| Crystal | Symmetry | System | Functional | Result |
|---|---|---|---|---|
| InAl3P3As | Pmm2, No. 25 | neutral vacancy on the P sublattice (VP) (site 3 of 3), 64-atom supercell | HSE06 | calculated largest energy gap near the Fermi level 1.282 eV; total magnetic moment per cell 1 μ_B; largest on-site spin moment 0.122 μ_B |
| SnGe5 | P21 | neutral Ge vacancy (site 4 of 5), 24-atom cell, Sn-rich | r2SCAN | formation energy E_f 2.25 eV |